Formula, Space group, Case, Method, Result
YTi0.125V0.875O3, "Pnma, #62", disordered solid solution, r2SCAN+U, average nearest-neighbor distance d(Ti–O) 1.97 Å; average nearest-neighbor distance d(V–O) 2.03 Å
Sc0.25Dy0.75AlO3, "Pnma, #62", disordered solid solution, r²SCAN, average nearest-neighbor distance d(Sc–O) 2.32 Å; average nearest-neighbor distance d(Dy–O) 2.39 Å